First-principles data

MnZnSe2 (R-3m); MACE-MPA-0 (machine-learned potential) (remark: not the ground state); bulk modulus 71 GPa; vs experimental value: Zn0.5Mn0.5Se (alloy): bulk modulus = 55 GPa (ultrasonic)
CsKZnSiTe4 (I222); GGA-PBEsol; bulk modulus 19 GPa
CsRb3Mg4Bi4 (I4mm); GGA-PBEsol; bulk modulus 19 GPa
Mg2CdZnS4 (P3m1); GGA-PBEsol; bulk modulus 62 GPa
HfW2TiO8 (Cmmm); r²SCAN; bulk modulus 269 GPa
CoNi3In4 (Im-3m); GGA-PBEsol; bulk modulus 137 GPa
Zn2LaPtGa (I4mm); PET-MAD-S 1.6 (machine-learned potential); bulk modulus 92 GPa
HfTaCu (P4/nmm); GGA-PBEsol; bulk modulus 157 GPa